Calculated properties

formula & symmetry & case & functional & result \\
\hline
Pd$_3$SrP & P4/nmm, #129 & - & DFT (r2SCAN) & states at the Fermi level per eV per atom of its element (Sr 4d) 0.12; states at the Fermi level per eV per atom of its element (Pd 4d) 0.39; states at the Fermi level per eV per atom of its element (P 3p) 0.69 \\
V$_2$MnAg$_2$Te$_6$ & C2/m, #12 & - & r2SCAN+rVV10 & mean Bader basin volume (Ag) 20.4 Å³; mean Bader basin volume (Mn) 12.7 Å³; mean Bader basin volume (V) 12.2 Å³; mean Bader basin volume (Te) 33.8 Å³ \\
CaOBr$_2$ & Cm, #8 & - & DFT (r2SCAN) & nearest neighbours (O–Br) 1.88 Å; nearest neighbours (Ca–O) 2.37 Å; nearest neighbours (Ca–Br) 2.94 Å \\
GaPtPdHf & F$\bar{4}$3m, #216 & - & DFT (r2SCAN) & mean Bader charge (Hf) 1.86 e; mean Bader charge (Pd) -0.77 e; mean Bader charge (Pt) -1.47 e; mean Bader charge (Ga) 0.38 e \\
Ba2YCr3O7 & Pmmm & - & r2SCAN+U & mean Bader basin volume (Ba) 21.8 Å³; mean Bader basin volume (Y) 12.1 Å³; mean Bader basin volume (Cr) 10.9 Å³; mean Bader basin volume (O) 12.4 Å³ \\
SnRh$_2$K$_2$O$_6$ & C2/m, #12 & tin-119 Mössbauer spectra & DFT (r2SCAN) & isomer shift against CaSnO3 or SnO2 (Sn) 0.68 mm/s; quadrupole splitting (Sn) -0.89 mm/s; field gradient Vzz (Sn) 10.7 ×10²¹ V/m²; field gradient's asymmetry (Sn) 0.02 \\
Cu$_2$RaO$_4$ & I4$_1$/a, #88 & - & DFT (r2SCAN) & field gradient Vzz (Ra) 20.7 ×10²¹ V/m²; field gradient's asymmetry (Ra) 0.00; field gradient Vzz (Cu) -10.3 ×10²¹ V/m²; field gradient's asymmetry (Cu) 0.23; quadrupole coupling size (Cu) 54.6 MHz; highest NQR line (Cu) 27.5 MHz \\
lithium niobite & P6$_3$/mmc, #194 & - & DFT (r2SCAN) & electron density of states mass 5.5 m_e; effective density of conduction states at 300 K 3.3e+20 per cm³; distance to the next conduction band 0.00 eV; hole mass 0.72 m_e; hole density of states mass 0.81 m_e; effective density of valence states at 300 K 1.8e+19 per cm³ \\